First-principles data

Na2CuCaYS4 in P-42m by PBEsol (remark: doubtful: the cell and its end members may not have kept one structure) → enthalpy of mixing ΔH_mix from the P-43m end members Na3CaYS4 and Cu3CaYS4 -29.84 meV/atom